DFT results

Q: What does r2SCAN on HSE06 geometries give for a substitutional sulfur impurity (S_C) in diamond (carbon) (charge -1, spin 1/2, about C2v symmetry, nucleus: C with 4 C at 1.54 to 1.55 Å, 4.57 Å from the atom with the most spin, mean of 2 alike) (remark: probably depends on the cell's size; in a test radical the isotropic part was over 25% off the all-electron value)?
A: The isotropic ¹³C hyperfine coupling a is 17.0 MHz and the axial ¹³C hyperfine coupling b (A∥ = a + 2b) is -0.14 MHz.

Q: What does HSE06 hybrid DFT give for iron on the silicon site (Fe_Si) in 3C-silicon carbide (F-43m) (3C polytype, charge 0, spin 2, about C3v symmetry, nucleus: C with 3 Si at 1.88 to 1.90 Å and 1 Fe at 1.99 Å, 1.99 Å from the atom with the most spin) (remark: may be spin-contaminated)?
A: The isotropic ¹³C hyperfine coupling a is -9.36 MHz, the axial ¹³C hyperfine coupling b (A∥ = a + 2b) is -5.16 MHz, the net spin on the atom (in its Voronoi cell) is -0.205 electrons, the net s spin on the atom (in its PAW sphere) is -0.010 electrons and the net p spin on the atom (in its PAW sphere) is -0.128 electrons.